| Compound | Case | Functional | Remark | Result |
|---|---|---|---|---|
| H-terminated Si(100)-(2×1) (one H per dimer atom) | surface Si atom (bonded to 3 Si, and to Hf of the adsorbate; 0.2 Å above the adsorbate-free surface's top heavy atom) beside the adsorbed product of the step Si-H* + Hf(NEt2)4 → Si-Hf(NEt2)3* + HNEt2, coverage 0.85 per nm² | r²SCAN ΔSCF on r²SCAN+rVV10 geometries | its lab check passed, but had no case like this; the product may have lower forms | Si 2p3/2 XPS binding energy referred to the vacuum level of the surface before adsorption and calibrated to a single measured peak 103.54 eV; silicon 2p3/2 core-electron binding energy shift (ΔCEBE) from the same level in the substrate -0.31 eV; initial-state contribution to the Si 2p3/2 core-level shift relative to the substrate peak -0.34 eV; Si 2p3/2 final-state shift vs. the substrate line 0.03 eV |
| bare Ir(111) surface | Si atom (in Cl3Si; bonded to 3 Cl, and to Ir of the surface) of reacted Si2Cl6 (split into Cl2Si (on Ir), Cl3Si (on Ir) and Cl (on Ir)), coverage 0.98 per nm² | PBEsol ΔSCF on r²SCAN+rVV10 geometries | its lab check passed, but had no case like this; other products may be lower | binding energy E_b of the silicon 2p3/2 level with respect to the Fermi energy after calibration to one experimental line 101.32 eV |
| bare β-Si3N4(0001) | surface Si atom (bonded to 3 N, and to O of the adsorbate; 0.2 Å below the adsorbate-free surface's top heavy atom) beside intact adsorbed acetic acid, coverage 0.67 per nm² | HSE06 ΔSCF on r²SCAN+rVV10 geometries | its lab check passed, but had no case like this; the surface is metastable, as it has a lower form; at best metastable, as a reacted form is lower | Si 2p3/2 XPS binding energy referred to the vacuum level of the surface before adsorption and calibrated to a single measured peak 106.59 eV; silicon 2p3/2 core-electron binding energy shift (ΔCEBE) from the same level in the substrate -0.23 eV |
| bare Si0.5Ge0.5(100), with buckled dimers (p(2×2)) | surface Si atom (bonded to 2 Si and Ge, and to O of the adsorbate; 0.7 Å below the adsorbate-free surface's top heavy atom) beside intact adsorbed MeOH, coverage 0.82 per nm² | HSE06 ΔSCF on r²SCAN+rVV10 geometries | one random arrangement of the alloy | Si 2p3/2 XPS binding energy referred to the vacuum level of the surface before adsorption and calibrated to a single measured peak 105.10 eV; silicon 2p3/2 core-electron binding energy shift (ΔCEBE) from the same level in the substrate 0.88 eV |
| bare Cu(111) | Si atom (bonded to 3 H and N) of intact adsorbed trisilylamine, coverage 1.14 per nm² | RPBE ΔSCF on r²SCAN+rVV10 geometries | its lab check passed, but had no case like this | binding energy E_b of the silicon 2p3/2 level with respect to the Fermi energy after calibration to one experimental line 101.09 eV |
| dried amorphous SiO2, with strained, exposed Si and 1.4 free OH per nm² | Si atom (in Cl3Si; bonded to 3 Cl, and to O of the surface) of reacted SiHCl3 (split into Cl3Si (on O) and H (on Si)), coverage 0.69 per nm² | HSE06 ΔSCF on r²SCAN+rVV10 geometries | its lab check passed, but had no case like this; one small patch, and a learned potential made the glass; the surface is metastable, as it has a lower form; other products may be lower | Si 2p3/2 XPS binding energy referred to the vacuum level of the surface before adsorption and calibrated to a single measured peak 109.41 eV; silicon 2p3/2 core-electron binding energy shift (ΔCEBE) from the same level in the substrate 0.56 eV |
| bare NiAl(110) surface | Si atom (bonded to 2 H, and to 2 Ni of the surface) of intact adsorbed SiH4, coverage 1.08 per nm² | RPBE ΔSCF on r²SCAN+rVV10 geometries | its lab check passed, but had no case like this; partly dissociated, with a bond stretched by over 18% | binding energy E_b of the silicon 2p3/2 level with respect to the Fermi energy after calibration to one experimental line 100.19 eV |
| bare, unpassivated NiSi(010) (space group No. 62, Pnma setting, b shortest) | Si atom (bonded to 4 Cl, and to Si of the surface) of intact adsorbed SiCl4, coverage 0.89 per nm² | RPBE ΔSCF on r²SCAN+rVV10 geometries | its lab check passed, but had no case like this; the thin slab distorts; the surface is metastable, as it has a lower form; at best metastable, as a reacted form is lower | binding energy E_b of the silicon 2p3/2 level with respect to the Fermi energy after calibration to one experimental line 101.83 eV; silicon 2p3/2 core-electron binding energy shift (ΔCEBE) from the same level in the substrate 2.16 eV |
| bare RuAl(110) surface | Si atom (bonded to O and 3 C) of intact adsorbed SiMe3(OMe), coverage 1.00 per nm² | r²SCAN ΔSCF on r²SCAN+rVV10 geometries | its lab check passed, but had no case like this; at best metastable, as a reacted form is lower; the hole is probably overscreened in this small cell | binding energy E_b of the silicon 2p3/2 level with respect to the Fermi energy after calibration to one experimental line 101.50 eV |
| clean CoSi2(111) surface with Si–Co–Si trilayer termination | Si atom (bonded to O and 3 C) of intact adsorbed SiMe3(OH), coverage 0.91 per nm² | r²SCAN ΔSCF on r²SCAN+rVV10 geometries | its lab check passed, but had no case like this; the hole is probably overscreened in this small cell | binding energy E_b of the silicon 2p3/2 level with respect to the Fermi energy after calibration to one experimental line 101.68 eV; silicon 2p3/2 core-electron binding energy shift (ΔCEBE) from the same level in the substrate 2.29 eV; Si 2p3/2 final-state shift vs. the substrate line 1.90 eV |
| amorphous Al2O3 with 7.2 OH per nm² | Si atom (bonded to C and 3 Cl, and to O of the surface) of intact adsorbed SiMeCl3, coverage 0.90 per nm² | PBEsol ΔSCF on r²SCAN+rVV10 geometries | its lab check passed, but had no case like this; one small patch, and a learned potential made the glass; the surface is metastable, as it has a lower form; at best metastable, as a reacted form is lower; a bond of the surface opens | Si 2p3/2 XPS binding energy referred to the vacuum level of the surface before adsorption and calibrated to a single measured peak 107.59 eV |
| bare monoclinic ZrO2(-111) | Si atom (in SiH3; bonded to 3 H, and to O of the surface) of reacted SiH4 (split into SiH3 (on O) and H (on Zr)), coverage 0.75 per nm² | HSE06 ΔSCF on r²SCAN+rVV10 geometries | its lab check passed, but had no case like this; other products may be lower | Si 2p3/2 XPS binding energy referred to the vacuum level of the surface before adsorption and calibrated to a single measured peak 105.76 eV |
| clean C54-TiSi2(001) | surface Si atom (bonded to Si and 4 Ti, and to Hf of the adsorbate; level with the adsorbate-free surface's top heavy atom; one of 2 alike) beside intact adsorbed HfI4, coverage 0.64 per nm² | PBEsol ΔSCF on r²SCAN+rVV10 geometries | its lab check passed, but had no case like this; the thin slab distorts; the surface is metastable, as it has a lower form | binding energy E_b of the silicon 2p3/2 level with respect to the Fermi energy after calibration to one experimental line 99.13 eV; silicon 2p3/2 core-electron binding energy shift (ΔCEBE) from the same level in the substrate -0.02 eV |
| bare Co(0001) surface | Si atom (bonded to 2 N and 2 C) of intact adsorbed SiMe2(NMe2)2, coverage 1.19 per nm² | RPBE ΔSCF on r²SCAN+rVV10 geometries | its lab check passed, but had no case like this; the hole is probably overscreened in this small cell | binding energy E_b of the silicon 2p3/2 level with respect to the Fermi energy after calibration to one experimental line 101.79 eV |
| bare Ru(0001) | Si atom (bonded to 3 Ru of the surface) of reacted SiI4 (split into Si (on Ru) and 4 × I (on Ru)), coverage 0.99 per nm² | RPBE ΔSCF on r²SCAN+rVV10 geometries | its lab check passed, but had no case like this; other products may be lower | binding energy E_b of the silicon 2p3/2 level with respect to the Fermi energy after calibration to one experimental line 98.58 eV |
| hydroxylated monoclinic HfO2(-111), with 2.3 terminal OH and 2.3 bridging OH per nm² | Si atom (bonded to N and 3 C) of intact adsorbed SiMe3(NMe2), coverage 0.76 per nm² | PBEsol ΔSCF on r²SCAN+rVV10 geometries | its lab check passed, but had no case like this | Si 2p3/2 XPS binding energy referred to the vacuum level of the surface before adsorption and calibrated to a single measured peak 105.87 eV |
| H-terminated 4H-SiC(0001) (one H per surface Si) | surface Si atom (bonded to 3 C, and to O of the adsorbate; level with the adsorbate-free surface's top heavy atom; one of 2 alike) beside reacted O3 (split into OH (with H from the slab, on Si) and HO2 (with H from the slab, on Si)), coverage 1.02 per nm² | r²SCAN ΔSCF on r²SCAN+rVV10 geometries | other products may be lower | Si 2p3/2 XPS binding energy referred to the vacuum level of the surface before adsorption and calibrated to a single measured peak 105.92 eV; silicon 2p3/2 core-electron binding energy shift (ΔCEBE) from the same level in the substrate 0.29 eV; initial-state contribution to the Si 2p3/2 core-level shift relative to the substrate peak -0.09 eV; Si 2p3/2 final-state shift vs. the substrate line 0.38 eV |
| bare W(110) | Si atom (in SiH; bonded to H, and to 3 W of the surface) of reacted SiH4 (split into SiH3 (on W) and H (on W)), coverage 0.88 per nm² | PBEsol ΔSCF on r²SCAN+rVV10 geometries | its lab check passed, but had no case like this; other products may be lower | binding energy E_b of the silicon 2p3/2 level with respect to the Fermi energy after calibration to one experimental line 99.83 eV |
| bare Al(111) surface | Si atom (bonded to N and 3 C) of intact adsorbed SiMe3(NMe2), coverage 0.91 per nm² | PBEsol ΔSCF on r²SCAN+rVV10 geometries | its lab check passed, but had no case like this; the hole is probably overscreened in this small cell | binding energy E_b of the silicon 2p3/2 level with respect to the Fermi energy after calibration to one experimental line 101.84 eV |
| gaseous hexamethyldisilazane (SiMe3(NHSiMe3)) | Si atom (bonded to N and 3 C; one of 2 alike), isolated molecule | r²SCAN ΔSCF on r²SCAN+rVV10 geometries | - | Si 2p3/2 CEBE (vs. vacuum, calibrated to one measured line) 105.89 eV; Si 2p3/2 core-level shift with respect to Si bound to 4 H atoms in gaseous SiH4 -1.21 eV; Si 2p3/2 XPS shift due to initial-state effects, relative to Si with 4 bonded H neighbors in SiH4 vapor -0.56 eV; screening contribution to the Si 2p3/2 binding energy shift with respect to Si bound to 4 H atoms in gaseous SiH4 -0.65 eV |
| amorphous InGaZnO4 surface with OH at an areal density of 6.9 nm⁻² | Si atom (in Cl4HOSi2; bonded to O, Cl and Si, and to O of the surface) of the adsorbed product of the step O-Si(SiCl3)Cl2* + H2O → O-Si(SiCl3)Cl(OH)* + HCl (earlier: Si2Cl6 binds at O-H and loses Cl as HCl; SiCl3 = trichlorosilyl), coverage 0.86 per nm² | HSE06 ΔSCF on r²SCAN+rVV10 geometries | its lab check passed, but had no case like this; one small patch, and a learned potential made the glass; the surface is metastable, as it has a lower form; the product may have lower forms | Si 2p3/2 XPS binding energy referred to the vacuum level of the surface before adsorption and calibrated to a single measured peak 106.91 eV |